DFT results

AuSn(0001)/AlGaN2(100) [wurtzite (11-20)] stack by r2SCAN+rVV10 (remark: this method failed a lab check: work of separation) => interfacial work of separation 1.47 J/m^2
BaTiSi3O9(11-20)/SiS2(100) stack by r2SCAN+rVV10 => interfacial work of separation 0.336 J/m^2, shortest nearest-neighbour distance across the interface 2.94 angstrom, interface dipole Δ 1.15 eV
Ti2GaC(0001)/LiRhO2(0001) stack by r2SCAN+rVV10 (remark: this method failed a lab check: work of separation) => interfacial work of separation 4.51 J/m^2
Pm-3m NiAl(111) on P4/mmm K2PtCl4(100) by r2SCAN+rVV10 (remark: this method failed a lab check: work of separation) => interfacial work of separation 0.637 J/m^2